Simulation summary

Compound, Space group, Functional, n(0), Optical permittivity ε_opt, Refractive index n (λ = 589 nm), Abbe coefficient, Photon energy at which the direct absorption coefficient reaches 1 μm⁻¹ [eV], Computed absorption onset relative to the band gap [eV]
Pb2NiWO6, Fm-3m, r2SCAN+U shifted to the HSE06 gap, 2.52, 6.35, 2.64, 17, 3.91, 0.14